Simulation summary

## MgCd$_2$ZnSe$_4$ (space group #82), (110) slab
RPBE results
DFT (RPBE) adsorption energy for H*: 0.74 eV

## TaTeS (space group P21/m), (001) surface
RPBE results
DFT (RPBE) adsorption energy for H*: 0.61 eV